{"formula": "LuOBr", "sg": "R-3m", "xc": "r2SCAN+D3(BJ)", "conduction-band effective mass [m0]": 1.31}
{"formula": "LuSb₅TeO₁₂", "sg": "P1", "xc": "r2SCAN+rVV10", "remark": "doubtful: it includes the strain energy of another functional's geometry", "formation energy referenced to the R3̄ phases of Sb₆TeO₁₂ and Lu₆TeO₁₂ [meV atom⁻¹]": 24.66}
{"formula": "Ti6PdIn", "sg": "Pm-3", "case": "Pt substituting for Pd, 1 in 4", "xc": "DFT (PBEsol)", "substitutional energy [eV]": -1.2}
{"formula": "HgHI", "sg": "P1", "xc": "HSE06+D3", "conduction-band effective mass [m0]": 0.39}